Calculated properties

| Formula | Symmetry | System | Method | Remark | Substitutional energy [eV] |
|---|---|---|---|---|---|
| L12 TiPt3 | Pm-3m | Ru substituting for Ti, 1 in 8 | LDA | doubtful | 4.28 |
| MgBaK2P2O8 | P-3m1 | Bi substitutional on P, 1-in-6 replacement | PBEsol | - | 8.54 |
| Ni5InP (nickel indium phosphide) | P4/mmm | As substitutional on P, 1-in-4 replacement | SevenNet-0 (machine-learned potential) | - | 1.04 |
| NbPtB | Cmcm | C substituting for B, 1 in 10 | PET-OMat-S (machine-learned potential) | - | 1.72 |
| Zr-Pd-Zn compound ZrPd5Zn4 | P4/mmm | In substitutional on Zn (site 2 of 2), 1-in-16 replacement | r2SCAN+SOC | doubtful: it includes the strain energy of another functional's geometry | 0.36 |
| Ba6IrO2 (barium iridium oxide) | C2/m | Ca substitutional on Ba (next to 3 O), 1-in-18 replacement | r2SCAN+SOC | doubtful: it includes the strain energy of another functional's geometry | -0.01 |
| LiScPdSn | F-43m | Ga substituting for Sn, 1 in 8 | r2SCAN-L | doubtful: the cell isn't fully relaxed | 0.38 |
| YPt2Ge (yttrium platinum germanide) | Pnma | In substitutional on Ge, 1-in-8 replacement | r2SCAN | - | 0.61 |
| SnGe2Si5 | P3m1 | P substituting for Si (site 4 of 10), 1 in 30 | r2SCAN+rVV10 | - | 0.39 |
| Sc3SnN2 (scandium tin nitride) | P63/mmc | O substitutional on N, 1-in-12 replacement | LDA | doubtful: it includes the strain energy of another functional's geometry | -2.03 |
| ZnTiN2 | I-42d | C substituting for N, 1 in 16 | PBEsol | - | 4.10 |
| ScSCl | Pmmn | Zr substituting for Sc, 1 in 8 | r2SCAN+D3(BJ) | - | 1.49 |
| Ti2MoGe6 (titanium molybdenum germanide) | C222 | Hf substitutional on Ti, 1-in-8 replacement | PBEsol | - | 0.12 |
| MgLaCuP2 (magnesium lanthanum copper phosphide) | P3m1 | In substitutional on Mg, 1-in-6 replacement | HSE06 | doubtful: it includes the strain energy of another functional's geometry | 1.73 |
| Cu2CdGeS3Te | Cm | Cl substituting for S (site 1 of 2), 1 in 12 | PET-OMat-S (machine-learned potential) | - | -0.20 |
| Mo3TiS5Se3 | Cm | Sb substitutional on Se (site 2 of 3), 1-in-6 replacement | LDA | doubtful: it includes the strain energy of another functional's geometry | 1.85 |
| Al6P3AsSb2 | P3m1 | Hg substituting for Al (site 4 of 6), 1 in 18 | PBEsol | doubtful | 0.93 |
| W3MoGeSi7 | Imm2 | Zr substituting for W (next to 1 Ge and 9 Si), 1 in 9 | r2SCAN | - | 0.37 |
| Zr-Ti-Sn compound ZrTiSn | P4/nmm | Na substitutional on Zr, 1-in-8 replacement | PBEsol | - | 2.10 |
| MoHfCN | P31m | In substitutional on Mo (3-fold site), 1-in-9 replacement | PBEsol | - | 1.81 |
| ilmenite NiTiO3 | R-3 | Hf substituting for Ti, 1 in 8 | r2SCAN | not the ground state; doubtful | -0.62 |
| Zn8S5Se3 | Pmm2 | Ga substitutional on Zn (site 4 of 5), 1-in-16 replacement | N12 | doubtful: it includes the strain energy of another functional's geometry | 1.54 |
| ScNi6Ge4 | P-6m2 | Bi substituting for Ge (9-fold site), 1 in 12 | r2SCAN | - | 2.43 |
| AlIn3PAs3 | Pmm2 | Hg substitutional on Al, 1-in-4 replacement | PBEsol+D3 | doubtful: it includes the strain energy of another functional's geometry | 1.54 |
| TaWGeSi3 | P4mm | Nb substituting for W, 1 in 4 | r2SCAN | - | -0.69 |
| La-Pd-Ga compound LaPdGa | P31m | Al substitutional on Ga, 1-in-9 replacement | HSE06 | - | 0.07 |
| AsP3 | R3m | Si substitutional on As, 1-in-16 replacement | r2SCAN+D3(BJ) | doubtful: it includes the strain energy of another functional's geometry | 0.06 |
| Ag-In compound Ag5In3 | P3m1 | Ni substitutional on Ag (site 3 of 5), 1-in-20 replacement | r2SCAN | - | 1.16 |
| Na2TlAs (sodium thallium arsenide) | P21/m | Pb substitutional on Na (next to 4 As, 5 Na and 3 Tl), 1-in-24 replacement | r2SCAN | - | 1.25 |
| Al4P3As | P-4m2 | Sn substitutional on Al (next to 4 P), 1-in-16 replacement | PBEsol | doubtful | 1.78 |
| α-GeTe | R3m | Rh substitutional on Ge, 1-in-16 replacement | PBEsol | - | 0.36 |
| Gd3InO6 (gadolinium indium oxide) | R-3 | Pb substitutional on In (site 2 of 2), 1-in-4 replacement | PBEsol | - | 2.10 |